Computed values

[r²SCAN+rVV10] Nd3N2SeBr [Pnma]: effective mass of electrons = 1.10 m₀
[r²SCAN+rVV10] Rb3GeSe3 [C2/m]: effective mass of electrons = 0.67 m₀
[r²SCAN+rVV10] rhombohedral Tl2SrTe2 [R-3m, rhombohedral]: effective mass of electrons = 0.34 m₀
[r²SCAN+U] trigonal CsPbNiF6 [P312, trigonal]: effective mass of electrons = 3.40 m₀
[DFT-r2SCAN] elpasolite Cs2NaInF6: effective mass of electrons = 0.58 m₀
[DFT-r2SCAN] tetragonal Al2SiS [I-42d, tetragonal]: effective mass of electrons = 0.41 m₀
[DFT-r2SCAN] cubic Fr2NaCuF6 [Fm-3m, cubic]: effective mass of electrons = 7.70 m₀
[r²SCAN+rVV10] triclinic RbCuI2Br6 [P-1, triclinic]: effective mass of electrons = 1.30 m₀